First-principles data

DFT-r2SCAN gives W diffusion along the coincidence interface of Rh(111) with Al-terminated α-Al2O3(0001) (matched at 3:1 surface cells, rotated by 30°, Al2O3 strained by -2.2% and -2.2%) (remark: this method missed its lab check; an idealized interface; the cell's two interfaces act on each other across the thin layer) an energy of the substitutional W above the most stable state of W there of 0.00 eV and an energy of the pair of substitutional W and a vacancy on Rh sites above the most stable state of W there of 0.84 eV.

DFT-PBEsol predicts that W diffusion along the Σ11 (332)[1-10] symmetric tilt grain boundary in bcc Mo (remark: the same calculation in r2SCAN missed its lab check) has an energy of the substitutional W above the most stable state of W there of 0.00 eV, an energy of the pair of substitutional W and a vacancy on Mo sites above the most stable state of W there of 1.86 eV and an energy of the W interstitial or interstitialcy above the most stable state of W there of 2.30 eV.

DFT-r2SCAN predicts that W diffusion in bulk Rh (remark: this method missed its lab check) has an energy of the substitutional W above the most stable state of W there of 0.00 eV and an energy of the pair of substitutional W and a vacancy on Rh sites above the most stable state of W there of 1.73 eV.

RPBE gives W diffusion in bulk hcp Ru (remark: the same calculation in r2SCAN missed its lab check) an energy of the substitutional W above the most stable state of W there of 0.00 eV and an energy of the pair of substitutional W and a vacancy on Ru sites above the most stable state of W there of 2.64 eV.